Computed values

HSE predicts that the (0 0 1) surface of tantalum vanadium oxide (TaVO5) (space group No. 85) (outermost layer O (out of 5 O), subsurface Ta, 4 O (out of 5 O) and 2 V, from the bulk band edges) has an ionization potential (IP) of 10.05 eV. r²SCAN+U gives the (0 1 0) surface of copper nickel fluoride (CuNiF4) (space group No. 14) (outermost layer 2 F, subsurface CuNi, from the bulk band edges) an ionization potential (IP) of 7.50 eV. HSE predicts that the (101) surface of CsReO4 (space group Pnma) (ending in O over O, Re, O, ReO2, 2 O and Cs, from the bulk band edges) has an ionization potential (IP) of 9.67 eV. r²SCAN+U gives the (11-20) surface of lanthanum molybdenum oxide (La7Mo7O30) (space group No. 148) (outermost layer O, subsurface O and La, from the bulk band edges) an ionization potential (IP) of 5.11 eV. HSE gives the (1 0 -1) surface of Gd2GeO5 (space group No. 14) (outermost layer O, subsurface O and O, from the bulk band edges) an ionization potential (IP) of 7.41 eV. r²SCAN+rVV10 gives the (1 1 0) surface of thallium cadmium tin telluride (Tl2CdSnTe4) (space group No. 121) (outermost layer half a layer of Tl, subsurface Te, from the bulk band edges) an ionization potential (IP) of 4.36 eV. HSE predicts that the (1 0 0) surface of tetragonal potassium tetrahydridoborate (outermost layer H, subsurface KBH2, from the bulk band edges) has an ionization potential (IP) of 7.72 eV. HSE gives the (01-12) surface of vanadium iron germanide (V2Fe3Ge2) (space group No. 160) (outermost layer half a layer of Fe, subsurface 2 Ge, from the bulk band edges) an ionization potential (IP) of 5.19 eV. HSE gives the (1 1 0) surface of Aurivillius-phase strontium bismuth tantalum oxide (space group No. 36) (outermost layer BiO, subsurface O, from the bulk band edges) an ionization potential (IP) of 7.40 eV. r²SCAN predicts that the (111) surface of sulvanite Cu3VS4 (space group P-43m) (ending in 3 Cu over S, from the bulk band edges) has an ionization potential (IP) of 5.96 eV. HSE predicts that the (1 0 1) surface of NaH2AsO4·H2O (space group No. 11) (outermost layer half a layer of H, subsurface 2 O, from the bulk band edges) has an ionization potential (IP) of 8.43 eV. r²SCAN+U predicts that the (0 0 1) surface of magnesium molybdenum oxide (MgMo2O5) (space group No. 63) (outermost layer O, subsurface Mo, from the bulk band edges) has an ionization potential (IP) of 5.64 eV. r²SCAN+rVV10 gives the (0 0 1) surface of C30H28Co2N6O10 (space group No. 2) (outermost layer N, subsurface 2 H, from the bulk band edges) an ionization potential (IP) of 5.66 eV. HSE predicts that the (1 1 -1) surface of Sr5Si2N6 (space group No. 15) (outermost layer Sr, subsurface N, from the bulk band edges) has an ionization potential (IP) of 2.34 eV. HSE gives the (10-10) surface of MgSiTeO6 (space group No. 163) (outermost layer SiO2 (out of SiTeO2), subsurface 2 O, Te (out of SiTeO2) and 2 O, from the bulk band edges) an ionization potential (IP) of 7.41 eV. r²SCAN+U predicts that the (0 2 1) surface of copper nickel oxide (Cu2NiO4) (space group No. 15) (outermost layer half a layer of O, subsurface half a layer of Cu, half a layer of O and O, from the bulk band edges) has an ionization potential (IP) of 6.91 eV.